DFT results

Sc3Au3ZnSn2 (space group Amm2) | r2SCAN+D3(BJ)+SOC (remark: doubtful: it includes the strain energy of another functional's geometry) | energy of mixing from ScAuSn and ScAuZn in the P-62m structure -36.38 meV/atom